1. trigonal Fe$_2$Ga [P-3m1]: DFT (PBEsol) lowest principal resistivity ρ$_{min}$ at 300 K (phonon scattering only) 6.05 uOhm cm, mean spin polarisation of the phonon-limited current 73 %, unsigned mean current spin polarisation with phonon scattering alone 73 %, maximum current spin polarization in any direction (electron–phonon scattering only) 73 %
2. tetragonal TbB$_2$C$_2$ [P4/mbm]: DFT (PBEsol) lowest principal resistivity ρ$_{min}$ at 300 K (phonon scattering only) 14.35 uOhm cm, electrical resistivity anisotropy ratio (max/min) 1.02, Ziman resistivity ρ$_e$-ph at T = 77 K 1.23 uOhm cm, phonon-limited TCR at 300 K 0.470 % per K, electron mean free time in the Drude model at 300 K 12.2 fs, plasma frequency (PBEsol) 5.25 eV
3. Co2Pt [Cmcm]: DFT (PBEsol) lowest principal resistivity ρ$_{min}$ at 300 K (phonon scattering only) 3.36 uOhm cm, mean spin polarisation of the phonon-limited current 86 %, unsigned mean current spin polarisation with phonon scattering alone 86 %, maximum current spin polarization in any direction (electron–phonon scattering only) 91 %
4. hexagonal Ni$_3$InGeSi [P-6m2], spin-orbit: if heavy: DFT (r2SCAN) lowest principal resistivity ρ$_{min}$ at 300 K (phonon scattering only) 7.82 uOhm cm, electrical resistivity anisotropy ratio (max/min) 3.42, phonon-limited resistivity at 77 K from the Ziman formula (r2SCAN, including any spin-orbit correction) 2.48 uOhm cm, temperature coefficient of the phonon-limited resistivity at 300 K (r2SCAN, with any spin-orbit correction) 0.361 % per K, r2SCAN Drude scattering time τ of electrons at 300 K, including any SOC correction 14.6 fs, plasma frequency (r2SCAN, with any SOC correction) 4.76 eV
5. hexagonal V$_2$MoN$_3$ [P-6m2], spin-orbit: if heavy: DFT (r2SCAN) lowest principal resistivity ρ$_{min}$ at 300 K (phonon scattering only) 16.87 uOhm cm, electrical resistivity anisotropy ratio (max/min) 1.12, phonon-limited resistivity at 77 K from the Ziman formula (r2SCAN, including any spin-orbit correction) 0.62 uOhm cm, temperature coefficient of the phonon-limited resistivity at 300 K (r2SCAN, with any spin-orbit correction) 0.504 % per K, r2SCAN Drude scattering time τ of electrons at 300 K, including any SOC correction 17.4 fs, plasma frequency (r2SCAN, with any SOC correction) 3.93 eV
6. tetragonal TiCu$_3$Si$_2$ [P4/nmm], spin-orbit: if heavy: DFT (r2SCAN) lowest principal resistivity ρ$_{min}$ at 300 K (phonon scattering only) 11.94 uOhm cm, electrical resistivity anisotropy ratio (max/min) 2.21, phonon-limited resistivity at 77 K from the Ziman formula (r2SCAN, including any spin-orbit correction) 1.52 uOhm cm, temperature coefficient of the phonon-limited resistivity at 300 K (r2SCAN, with any spin-orbit correction) 0.397 % per K, r2SCAN Drude scattering time τ of electrons at 300 K, including any SOC correction 18.6 fs, plasma frequency (r2SCAN, with any SOC correction) 4.25 eV
7. Mo2RuAl4B2 [I-4m2]: DFT (r2SCAN) lowest principal resistivity ρ$_{min}$ at 300 K (phonon scattering only) 22.38 uOhm cm
8. orthorhombic LaNiGa$_2$ [Cmcm]: DFT (r2SCAN) lowest principal resistivity ρ$_{min}$ at 300 K (phonon scattering only) 43.88 uOhm cm, electrical resistivity anisotropy ratio (max/min) 3.00, phonon-limited resistivity at 77 K from the Ziman formula (r2SCAN) 13.34 uOhm cm, phonon-limited (1/ρ)(dρ/dT) at T = 300 K from r2SCAN 0.347 % per K, r2SCAN Drude scattering time τ at 300 K 5.1 fs, Drude plasma frequency calculated with r2SCAN 3.82 eV
9. orthorhombic Rb$_4$O [Cmmm], spin-orbit: if heavy: DFT (r2SCAN) lowest principal resistivity ρ$_{min}$ at 300 K (phonon scattering only) 9.27 uOhm cm, electrical resistivity anisotropy ratio (max/min) 3.33, phonon-limited resistivity at 77 K from the Ziman formula (r2SCAN, including any spin-orbit correction) 3.60 uOhm cm, temperature coefficient of the phonon-limited resistivity at 300 K (r2SCAN, with any spin-orbit correction) 0.346 % per K, r2SCAN Drude scattering time τ of electrons at 300 K, including any SOC correction 43.2 fs, plasma frequency (r2SCAN, with any SOC correction) 2.60 eV
10. orthorhombic TiMoSi$_4$ [F222]: DFT (PBEsol) lowest principal resistivity ρ$_{min}$ at 300 K (phonon scattering only) 21.64 uOhm cm, electrical resistivity anisotropy ratio (max/min) 1.22, Ziman resistivity ρ$_e$-ph at T = 77 K 1.86 uOhm cm, phonon-limited TCR at 300 K 0.416 % per K, electron mean free time in the Drude model at 300 K 18.2 fs, plasma frequency (PBEsol) 3.34 eV
11. rhombohedral FeCo$_4$Ni$_3$ [R-3m]: DFT (PBEsol) lowest principal resistivity ρ$_{min}$ at 300 K (phonon scattering only) 2.30 uOhm cm, mean spin polarisation of the phonon-limited current 92 %, unsigned mean current spin polarisation with phonon scattering alone 92 %, maximum current spin polarization in any direction (electron–phonon scattering only) 93 %
12. rhombohedral Sc$_4$AsSe$_3$ [R-3m], spin-orbit: if heavy: DFT (r2SCAN) lowest principal resistivity ρ$_{min}$ at 300 K (phonon scattering only) 35.90 uOhm cm, electrical resistivity anisotropy ratio (max/min) 1.76, phonon-limited resistivity at 77 K from the Ziman formula (r2SCAN, including any spin-orbit correction) 5.70 uOhm cm, temperature coefficient of the phonon-limited resistivity at 300 K (r2SCAN, with any spin-orbit correction) 0.370 % per K, r2SCAN Drude scattering time τ of electrons at 300 K, including any SOC correction 13.8 fs, plasma frequency (r2SCAN, with any SOC correction) 2.91 eV
13. Zr5Si4O2S4 [I4mm], spin-orbit: if heavy: DFT (r2SCAN) lowest principal resistivity ρ$_{min}$ at 300 K (phonon scattering only) 26.43 uOhm cm, electrical resistivity anisotropy ratio (max/min) 179.13, phonon-limited resistivity at 77 K from the Ziman formula (r2SCAN, including any spin-orbit correction) 3.30 uOhm cm, temperature coefficient of the phonon-limited resistivity at 300 K (r2SCAN, with any spin-orbit correction) 0.414 % per K, r2SCAN Drude scattering time τ of electrons at 300 K, including any SOC correction 21.1 fs, plasma frequency (r2SCAN, with any SOC correction) 2.42 eV
14. tetragonal Mn$_2$FeCo$_2$ [I4/mmm]: DFT (PBEsol) lowest principal resistivity ρ$_{min}$ at 300 K (phonon scattering only) 17.60 uOhm cm, unsigned mean current spin polarisation with phonon scattering alone 0.00 %, maximum current spin polarization in any direction (electron–phonon scattering only) 0.00 %
15. CoNiPt [Imm2]: DFT (PBEsol) lowest principal resistivity ρ$_{min}$ at 300 K (phonon scattering only) 3.08 uOhm cm, mean spin polarisation of the phonon-limited current 83 %, unsigned mean current spin polarisation with phonon scattering alone 83 %, maximum current spin polarization in any direction (electron–phonon scattering only) 87 %
16. orthorhombic SmGaSb$_2$ [C222$_1$]: DFT (r2SCAN) lowest principal resistivity ρ$_{min}$ at 300 K (phonon scattering only) 26.48 uOhm cm, electrical resistivity anisotropy ratio (max/min) 9.34, phonon-limited resistivity at 77 K from the Ziman formula (r2SCAN) 7.44 uOhm cm, phonon-limited (1/ρ)(dρ/dT) at T = 300 K from r2SCAN 0.348 % per K, r2SCAN Drude scattering time τ at 300 K 11.5 fs, Drude plasma frequency calculated with r2SCAN 3.35 eV